Compound & Space group & Case & Theory & Remark & Result \\
\hline
Ga$_{2}$PbZnBa & Imm2 & - & PET-OMAD-S (machine-learned potential) & - & wavenumber of the lowest-lying optical phonon at the Brillouin zone centre (negative if imaginary) 43.07 cm-1 \\
Au$_{4}$RhSc$_{5}$ & P4/mmm & - & LDA & doubtful: it includes the strain energy of another functional's geometry & formation energy per atom -0.89 eV per atom \\
Al$_{4}$Fe$_{5}$Cr & P4/mmm & uniaxial strain ∥ [001]: +0.75% & MACE-MPA-0 (machine-learned potential) & - & volume 11.6 A^3/atom \\
Ta$_{2}$TiGe$_{2}$ & P4/mbm & - & PET-OMAD-S (machine-learned potential) & - & wavenumber of the lowest-lying optical phonon at the Brillouin zone centre (negative if imaginary) 81.89 cm-1 \\
NiCu9 & Cm & -2% uniaxial strain along [001] & r²SCAN & - & DOS near E$_{F}$ (about ±0.2 eV) 0.359 states/eV per atom; strain-induced change in total energy 1.828 meV per atom; applied uniaxial stress (σ > 0 for tension) -2.454 GPa \\
C$_{16}$H$_{11}$ClO & P1 & (001)-plane biaxial strain: +0.5% & r²SCAN+D3(BJ)-ATM & doubtful & electron effective mass 5.87 m₀ \\
InZnSbTe & R3m & - & LDA & - & volume 31.1 A^3/atom \\
ordered Hf$_{2.5}$Zr$_{0.5}$CP & Amm2 & - & PBEsol & - & DOS near E$_{F}$ (about ±0.2 eV) 0.340 states/eV per atom \\
Na2ZnSiS4 & Pc & - & PET-MAD-S 1.6 (machine-learned potential) & without LO-TO splitting & highest-frequency Γ mode without LO–TO splitting 543 cm-1 \\
delafossite GaCuO$_{2}$ & R$\bar{3}$m & shear strain of +3.38% between the [1$\bar{1}$00] and [0001] directions & PBEsol+D3 & - & electron effective mass 0.44 m₀ \\
Sr2Cu2Al & R-3m & -1.2% biaxial strain in the (0001) plane & PBEsol & - & DOS near E$_{F}$ (about ±0.2 eV) 0.665 states/eV per atom; direction-averaged in-plane stress σ$_{ip}$ (positive for tension) -1.516 GPa \\
Cr$_{5}$Ge & Cmmm & - & SevenNet-l3i5 (machine-learned potential) & without LO-TO splitting & highest-frequency Γ mode without LO–TO splitting 286 cm-1 \\
VRbCl$_{6}$ & C2/m & - & HSE06 & - & formation energy per atom -1.29 eV per atom \\
Mo$_{2}$Ag$_{2}$O$_{7}$ & P$\bar{1}$ & - & PBEsol & - & Voigt–Reuss–Hill shear modulus 16.29 GPa; E$_{Hill}$ 44.71 GPa; ν$_{VRH}$ 0.372; longitudinal sound speed in the polycrystalline material 3.697 km s⁻¹; shear sound speed (polycrystalline) 1.667 km s⁻¹ \\
FeI$_{4}$ & I$\bar{4}$2m & - & r²SCAN+D3(BJ) & - & bulk modulus K 12 GPa \\
Pt16BiP & C2/m & - & PBEsol & - & formation energy per atom 0.01 eV per atom \\
Sr2TaO4 & I4/mmm & +3% uniaxial strain along [100] & MS-B86bl & - & DOS near E$_{F}$ (about ±0.2 eV) 0.369 states/eV per atom; strain-induced change in total energy 9.107 meV per atom; applied uniaxial stress (σ > 0 for tension) 6.364 GPa \\
CsHSe & P2$_{1}$/m & - & HSE06+BSE & - & binding energy E$_{b}$ of the lowest-energy direct exciton 1.145 eV; energy of the lowest optically active exciton 2.527 eV \\
AgCu2Sb4 & R-3m & - & PET-OMat-S (machine-learned potential) & - & Voigt–Reuss–Hill shear modulus 9.33 GPa; E$_{Hill}$ 26.69 GPa; C$_{11}$ 82.41 GPa; C$_{12}$ 55.27 GPa; C$_{13}$ 56.27 GPa; C$_{33}$ 77.19 GPa \\
SiI$_{3}$ & R$\bar{3}$ & - & vdW-DF2 & - & bulk modulus K 11 GPa \\
In3AsSb2 & Cm & - & PBEsol & - & lattice parameter along the a axis 6.536 angstrom; b-axis lattice constant 5.693 angstrom; c-axis length 8.399 angstrom; calculated density 7.274 g/cm³; average distance from each atom to its closest neighbor 2.887 angstrom; ∠(a, c) of the conventional cell 104.4 ° \\
CI4 & C2/c & - & r²SCAN+D3(BJ) & - & average I-site bond length (first coordination sphere) 2.179 angstrom \\
VCsCl$_{6}$ & F$\bar{4}$3m & - & HSE06 & - & lattice parameter along the a axis 10.43 angstrom; calculated density 2.322 g/cm³; average distance from each atom to its closest neighbor 2.431 angstrom \\
ε-Fe2N-type W$_{2}$C & - & - & AM05 & - & volume 12.2 A^3/atom \\